Calculated properties

SnTi3 in I4/mmm, (100) surface plane, film thickness 6.0 Å by DFT (r2SCAN) => mean distance to the closest neighbouring atom 2.814 Å, extent of the slab's atomic coordinates along the surface normal 4.245 Å, smallest interatomic separation 2.773 Å
Sn4AgSb5 in I4/mmm, (100) surface plane, film thickness 8.5 Å by DFT (r2SCAN) => mean distance to the closest neighbouring atom 2.863 Å, extent of the slab's atomic coordinates along the surface normal 8.885 Å, smallest interatomic separation 2.681 Å
Rh2Mo in Pnma, (001) surface plane, film thickness 4.1 Å by DFT (r2SCAN) => mean distance to the closest neighbouring atom 2.506 Å, extent of the slab's atomic coordinates along the surface normal 2.790 Å, smallest interatomic separation 2.476 Å
NiAs-type AlP in P63/mmc, (11-20) surface plane, film thickness 5.4 Å by DFT (r2SCAN) => mean distance to the closest neighbouring atom 2.379 Å, extent of the slab's atomic coordinates along the surface normal 4.236 Å, smallest interatomic separation 2.365 Å
AgBrCl in Cm, sheet, 3 layers by r2SCAN+D3(BJ) => mean distance to the closest neighbouring atom 2.512 Å, z_max − z_min of the atomic positions 14.57 Å, mean layer spacing 5.774 Å
Ag2Y3La in P4/mmm, (110) surface plane, film thickness 10.1 Å by DFT (r2SCAN) => mean distance to the closest neighbouring atom 3.076 Å, extent of the slab's atomic coordinates along the surface normal 7.671 Å, smallest interatomic separation 2.989 Å
Fe4Ge in I4/m, (110) surface plane, film thickness 8.7 Å by DFT (PBEsol) => mean distance to the closest neighbouring atom 2.400 Å, extent of the slab's atomic coordinates along the surface normal 7.775 Å, smallest interatomic separation 2.346 Å
Be2LiNaAs2 in P-3m1, (11-20) surface plane, film thickness 7.6 Å by hybrid DFT (HSE06) => mean distance to the closest neighbouring atom 2.391 Å, extent of the slab's atomic coordinates along the surface normal 5.805 Å, smallest interatomic separation 2.174 Å
TaTiSi2 in R-3m, (11-20) surface, 7.1 Å film by DFT (r2SCAN) => mean distance to the closest neighbouring atom 2.501 Å, extent of the slab's atomic coordinates along the surface normal 5.886 Å, smallest interatomic separation 2.432 Å
MoW2Ge3Si3 in I4mm, (110) surface plane, film thickness 4.6 Å by DFT (PBEsol) => mean distance to the closest neighbouring atom 2.542 Å, extent of the slab's atomic coordinates along the surface normal 3.110 Å, smallest interatomic separation 2.463 Å
LaTlSeTe in R3m, (11-20) surface, 6.7 Å film by hybrid DFT (HSE06) => mean distance to the closest neighbouring atom 2.987 Å, extent of the slab's atomic coordinates along the surface normal 4.765 Å, smallest interatomic separation 2.782 Å
InPt2Mg in I4/mmm, (100) surface plane, film thickness 6.2 Å by DFT (r2SCAN) => mean distance to the closest neighbouring atom 2.717 Å, extent of the slab's atomic coordinates along the surface normal 4.891 Å, smallest interatomic separation 2.592 Å
Mg2AgAlSe4 in I-42m, (100) surface, 8.9 Å film by hybrid DFT (HSE06) => mean distance to the closest neighbouring atom 2.421 Å, extent of the slab's atomic coordinates along the surface normal 9.213 Å, smallest interatomic separation 2.311 Å
Hf2Ni2AlSb in I-42d, (010) surface, 10.5 Å film by DFT (r2SCAN) => mean distance to the closest neighbouring atom 2.500 Å, extent of the slab's atomic coordinates along the surface normal 8.881 Å, smallest interatomic separation 2.446 Å
Au5Ni in C2/m, (100) surface plane, film thickness 17.5 Å by DFT (r2SCAN) => mean distance to the closest neighbouring atom 2.692 Å, extent of the slab's atomic coordinates along the surface normal 16.15 Å, smallest interatomic separation 2.625 Å
Sn2Cu2Pd in P-6m2, (11-20) surface plane, film thickness 4.4 Å by DFT (r2SCAN) => mean distance to the closest neighbouring atom 2.649 Å, extent of the slab's atomic coordinates along the surface normal 2.555 Å, smallest interatomic separation 2.633 Å
W8Nb, (100)-cut slab, about 10 Å thick, with molybdenum in place of the outermost tungsten by DFT (PBEsol) => mean distance to the closest neighbouring atom 2.638 Å, z_max − z_min of the atomic positions 7.663 Å, nearest-neighbour distance from a substitution site to the rest of the slab 2.544 Å
Sn3Yb in Pm-3m, (111) surface plane, film thickness 8.0 Å by DFT (r2SCAN) => mean distance to the closest neighbouring atom 3.183 Å, extent of the slab's atomic coordinates along the surface normal 5.409 Å, smallest interatomic separation 3.118 Å
CoCeGe3 in I4mm, (100) surface plane, film thickness 6.4 Å by DFT (PBEsol) => mean distance to the closest neighbouring atom 2.429 Å, extent of the slab's atomic coordinates along the surface normal 4.475 Å, smallest interatomic separation 2.214 Å
Zn4Cu2Y3 in C2/m, (110) surface plane, film thickness 7.9 Å by DFT (r2SCAN) => mean distance to the closest neighbouring atom 2.609 Å, extent of the slab's atomic coordinates along the surface normal 6.016 Å, smallest interatomic separation 2.440 Å
GaIn5Se3S3 in Cm, nanosheet, 1-layer-thick film by HSE06+D3 => mean distance to the closest neighbouring atom 2.519 Å, z_max − z_min of the atomic positions 5.419 Å, unit cell dimension a 3.887 Å, lattice parameter b 20.26 Å
CaTaIr in P4/nmm, (101) surface, 15.0 Å film by DFT (r2SCAN) => mean distance to the closest neighbouring atom 2.744 Å, extent of the slab's atomic coordinates along the surface normal 14.16 Å, smallest interatomic separation 2.412 Å
BiSO in I4/mmm, (100) surface plane, film thickness 3.9 Å by DFT (r2SCAN) => mean distance to the closest neighbouring atom 2.078 Å, extent of the slab's atomic coordinates along the surface normal 2.166 Å, smallest interatomic separation 2.072 Å
PbCsI3 in Cmcm, (110) surface plane, film thickness 9.0 Å by hybrid DFT (HSE06) => mean distance to the closest neighbouring atom 3.216 Å, extent of the slab's atomic coordinates along the surface normal 7.691 Å, smallest interatomic separation 3.010 Å
La2MgCa in P4mm, (110) surface plane, film thickness 10.4 Å by DFT (r2SCAN) => mean distance to the closest neighbouring atom 3.382 Å, extent of the slab's atomic coordinates along the surface normal 8.110 Å, smallest interatomic separation 3.326 Å
PdScP in Pnma, (001) surface plane, film thickness 11.2 Å by DFT (r2SCAN) => mean distance to the closest neighbouring atom 2.508 Å, extent of the slab's atomic coordinates along the surface normal 9.937 Å, smallest interatomic separation 2.421 Å
AuKRbAs in Ama2, (110) surface plane, film thickness 9.7 Å by DFT (PBEsol) => mean distance to the closest neighbouring atom 2.862 Å, extent of the slab's atomic coordinates along the surface normal 8.193 Å, smallest interatomic separation 2.461 Å
Ir2Mg in P63/mmc, (10-10) surface plane, film thickness 4.5 Å by DFT (r2SCAN) => mean distance to the closest neighbouring atom 2.598 Å, extent of the slab's atomic coordinates along the surface normal 3.016 Å, smallest interatomic separation 2.395 Å
WZr2Si2 in P4/mbm, (100) surface plane, film thickness 10.0 Å by DFT (r2SCAN) => mean distance to the closest neighbouring atom 2.578 Å, extent of the slab's atomic coordinates along the surface normal 8.797 Å, smallest interatomic separation 2.428 Å
CrCu2S4 in I-42m, nanosheet, 3-layer-thick film by r2SCAN+rVV10 => mean distance to the closest neighbouring atom 2.160 Å, z_max − z_min of the atomic positions 12.54 Å, mean layer spacing 4.992 Å
AlNb4B in P4/mcc, (101) surface plane, film thickness 3.9 Å by DFT (r2SCAN) => mean distance to the closest neighbouring atom 2.347 Å, extent of the slab's atomic coordinates along the surface normal 2.577 Å, smallest interatomic separation 1.838 Å
Al2Zn2Mg7 in C2/m, (100) surface plane, film thickness 10.6 Å by DFT (r2SCAN) => mean distance to the closest neighbouring atom 2.753 Å, extent of the slab's atomic coordinates along the surface normal 9.391 Å, smallest interatomic separation 2.649 Å